Simulation summary

r²SCAN run on Lu2N (space group R-3m) finished: (ρλ)_ab = 10.60 10⁻¹⁶ Ω m², ρλ product along [001] = 33.62 10⁻¹⁶ Ω m²
HSE06 run on ZnSe (space group P3m1), on the lattice of ZnS finished: calculated smallest direct gap = 3.166 eV; vs measured: unstrained ZnSe (F-43m): band gap = 2.82 eV